Computed values

r2SCAN predicts that oxygen-vacancy–nitrogen complex near the interface of an amorphous HfO2 film on amorphous In2O3 (2.0 Å into the amorphous HfO2 from interface 1) (remark: one site in one model; one charge is only metastable; includes a wider rearrangement of the stack; the same calculation in HSE06 missed its lab check) has a transition level above valence band of amorphous In2O3 (+2/+1) of 1.21 eV, a transition level above valence band of amorphous In2O3 (+1/0) of 1.89 eV and a transition level above valence band of amorphous In2O3 (+1/-1) of 1.49 eV.